BEEF-vdW run on (1 0 0) AgAlRuTi surface (I-4m2, tetragonal), film thickness 7.5 Å finished: calculated band gap = 0.00 eV